{"compound": "wz-Al0.67Sc0.33N:Zn,Hf with 2.08% Zn and 2.08% Hf as percentages of all cation sites", "system": "fully relaxed, single Al30Sc16HfZnN48 SQS, single domain", "method": "DFT-LDA", "remark": "not checked against measurements", "piezoelectric tensor component e33 [C/m²]": 2.99, "piezoelectric tensor component e31 [C/m²]": -0.82, "piezoelectric tensor component e15 [C/m²]": -0.25, "piezoelectric modulus e31,f of a laterally clamped film [C/m²]": -3.19}
{"compound": "a single Ru adatom at an A step (with a square microfacet), with Sb in every third site of its edge, of Ru(0001)", "method": "DFT (PBEsol)", "remark": "the adatom is metastable, as it's lower once it enters or rearranges the surface; functionals disagree on its spin; the added element's arrangement is assumed", "shortest distance to an Ru atom at the bottom of the step [Å]": 2.45, "qB at the foot of the step [e]": -0.03, "size of the Hirshfeld local spin moment at the step foot [μ_B]": 0.00}